First-principles data

Task: estimate the r²SCAN result for BaSrGe (space group Pnma).
Answer: average on-site IFC (Ba) 39 N/m, average on-site IFC (Sr) 59 N/m and average on-site IFC (Ge) 52 N/m

Q: What does r²SCAN give for BaCd₂Ge₂ (space group I4/mmm, no. 139)?
A: The average on-site IFC (Ba) is 55 N/m, the average on-site IFC (Cd) is 60 N/m and the average on-site IFC (Ge) is 85 N/m.

Task: estimate the r²SCAN result for HfP2 (space group Pnma).
Answer: average on-site IFC (Hf) 219 N/m and average on-site IFC (P) 156 N/m

Task: estimate the r2SCAN+U+rVV10 result for Rb₂LiNiCl₆ (space group P3̄m1, no. 164).
Answer: average on-site IFC (Rb) 24 N/m, average on-site IFC (Li) 32 N/m, average on-site IFC (Ni) 168 N/m and average on-site IFC (Cl) 53 N/m

Task: estimate the r²SCAN result for Sr2Ca(BO3)2 (space group C2/m).
Answer: average on-site IFC (Sr) 104 N/m, average on-site IFC (Ca) 180 N/m, average on-site IFC (B) 610 N/m and average on-site IFC (O) 292 N/m

Task: estimate the r2SCAN+U result for CrTi₆O₁₂ (space group P1̄, no. 2).
Answer: average on-site IFC (Cr) 359 N/m, average on-site IFC (Ti) 285 N/m and average on-site IFC (O) 216 N/m

Q: What does r²SCAN give for Ir6Sn5B2 (space group P-62m)?
A: The average on-site IFC (Ir) is 218 N/m, the average on-site IFC (Sn) is 148 N/m and the average on-site IFC (B) is 181 N/m.

Q: What does r2SCAN+rVV10 give for InAlSe₂ (space group I4/mcm, no. 140)?
A: The average on-site IFC (In) is 50 N/m, the average on-site IFC (Al) is 178 N/m and the average on-site IFC (Se) is 121 N/m.

Q: What does r²SCAN give for CrV₃Se₆ (space group P1̄, no. 2)?
A: The average on-site IFC (Cr) is 117 N/m, the average on-site IFC (V) is 113 N/m and the average on-site IFC (Se) is 119 N/m.

Q: What does r2SCAN+U give for GaVF6 (space group R-3)?
A: The average on-site IFC (Ga) is 352 N/m, the average on-site IFC (V) is 398 N/m and the average on-site IFC (F) is 142 N/m.

Task: estimate the r2SCAN+U result for alpha-LiFePO₄.
Answer: average on-site IFC (Li) 48 N/m, average on-site IFC (Fe) 162 N/m, average on-site IFC (P) 1005 N/m and average on-site IFC (O) 329 N/m

Q: What does r²SCAN give for MoSBr (space group F4̄3m, no. 216)?
A: The average on-site IFC (Mo) is 389 N/m, the average on-site IFC (S) is 226 N/m and the average on-site IFC (Br) is 90 N/m.

Q: What does r2SCAN+rVV10 give for Cs₂Au₂TiTe₄ (space group C222, no. 21)?
A: The average on-site IFC (Cs) is 27 N/m, the average on-site IFC (Au) is 57 N/m, the average on-site IFC (Ti) is 179 N/m and the average on-site IFC (Te) is 105 N/m.

Task: estimate the r²SCAN result for La₃Ga₅SiO₁₄ (space group P3, no. 143).
Answer: average on-site IFC (La) 183 N/m, average on-site IFC (Ga) 339 N/m, average on-site IFC (Si) 731 N/m and average on-site IFC (O) 236 N/m

Q: What does r2SCAN+rVV10 give for BaTeSe (space group Cc, no. 9)?
A: The average on-site IFC (Ba) is 63 N/m, the average on-site IFC (Te) is 80 N/m and the average on-site IFC (Se) is 62 N/m.

Q: What does r²SCAN give for SrCu₂Sb₂ (space group P4/nmm, no. 129)?
A: The average on-site IFC (Sr) is 53 N/m, the average on-site IFC (Cu) is 55 N/m and the average on-site IFC (Sb) is 107 N/m.

Q: What does r²SCAN give for type-II clathrate Si?
A: The average on-site IFC (Si) is 208 N/m.

Q: What does r2SCAN+U give for CaLaNiFeO₆ (space group Pc, no. 7)?
A: The average on-site IFC (Ca) is 100 N/m, the average on-site IFC (La) is 169 N/m, the average on-site IFC (Ni) is 260 N/m, the average on-site IFC (Fe) is 384 N/m and the average on-site IFC (O) is 147 N/m.

Task: estimate the r2SCAN+rVV10 result for Na₈As₂Se (space group C2/m, no. 12).
Answer: average on-site IFC (Na) 34 N/m, average on-site IFC (As) 64 N/m and average on-site IFC (Se) 54 N/m

Q: What does r2SCAN+rVV10 give for Sr₃AsP (space group P2₁/c, no. 14)?
A: The average on-site IFC (Sr) is 69 N/m, the average on-site IFC (As) is 72 N/m and the average on-site IFC (P) is 81 N/m.

Q: What does r2SCAN+U give for AgFeV₂O₇ (space group P1̄, no. 2)?
A: The average on-site IFC (Ag) is 67 N/m, the average on-site IFC (Fe) is 212 N/m, the average on-site IFC (V) is 741 N/m and the average on-site IFC (O) is 236 N/m.

Task: estimate the r2SCAN+U result for SrCo3(PO4)3 (space group Imma).
Answer: average on-site IFC (Sr) 91 N/m, average on-site IFC (Co) 211 N/m, average on-site IFC (P) 957 N/m and average on-site IFC (O) 330 N/m

Q: What does r²SCAN give for Fe15Co (space group Pm-3m)?
A: The average on-site IFC (Fe) is 171 N/m and the average on-site IFC (Co) is 183 N/m.

Task: estimate the r²SCAN result for CsAuF₄ (space group Immm, no. 71).
Answer: average on-site IFC (Cs) 34 N/m, average on-site IFC (Au) 580 N/m and average on-site IFC (F) 139 N/m

Q: What does r²SCAN give for SrHg₂O₂Cl₂ (space group P2₁/c, no. 14)?
A: The average on-site IFC (Sr) is 79 N/m, the average on-site IFC (Hg) is 191 N/m, the average on-site IFC (O) is 168 N/m and the average on-site IFC (Cl) is 45 N/m.

Task: estimate the r2SCAN+U result for CaMoSiO₅ (space group C2/c, no. 15).
Answer: average on-site IFC (Ca) 108 N/m, average on-site IFC (Mo) 466 N/m, average on-site IFC (Si) 693 N/m and average on-site IFC (O) 264 N/m

Task: estimate the r²SCAN result for Ba₃NF₃ (space group P2₁/m, no. 11).
Answer: average on-site IFC (Ba) 92 N/m, average on-site IFC (N) 65 N/m and average on-site IFC (F) 46 N/m

Task: estimate the r2SCAN+U result for Sr₂CrVO₆ (space group Fm3̄m, no. 225).
Answer: average on-site IFC (Sr) 108 N/m, average on-site IFC (Cr) 334 N/m, average on-site IFC (V) 374 N/m and average on-site IFC (O) 191 N/m

Q: What does r²SCAN give for Sr₃CdIrO₆ (space group R3̄c, no. 167)?
A: The average on-site IFC (Sr) is 108 N/m, the average on-site IFC (Cd) is 143 N/m, the average on-site IFC (Ir) is 626 N/m and the average on-site IFC (O) is 146 N/m.

Task: estimate the r2SCAN+U result for ZnNiFeF₆ (space group P4₂nm, no. 102).
Answer: average on-site IFC (Zn) 174 N/m, average on-site IFC (Ni) 230 N/m, average on-site IFC (Fe) 195 N/m and average on-site IFC (F) 116 N/m

Q: What does r²SCAN give for BaSr₄Au₂O₈ (space group I4/mmm, no. 139)?
A: The average on-site IFC (Ba) is 112 N/m, the average on-site IFC (Sr) is 110 N/m, the average on-site IFC (Au) is 445 N/m and the average on-site IFC (O) is 151 N/m.

Q: What does r2SCAN+rVV10 give for C₁₆H₁₂FeN₆S₄ (space group P2₁/c, no. 14)?
A: The average on-site IFC (Fe) is 134 N/m, the average on-site IFC (C) is 788 N/m, the average on-site IFC (N) is 689 N/m, the average on-site IFC (H) is 234 N/m and the average on-site IFC (S) is 222 N/m.